Calculated properties

* clean ruthenium (0001) surface, reaction CH3O3S* → CH3O2S* + O* at a full inhibitor layer of methanesulfonic acid (bound by MeSO3H → CH3SO3* + ½ H2; 5.7 per nm²), slab cell with a surface area of 1.57 nm²: r2SCAN+rVV10 Bader charge of the reacting Ru atom at the transition state 0.23 e, Bader charge of the reacting S atom at the transition state 2.34 e, Bader charge of the reacting O atom at the transition state -0.75 e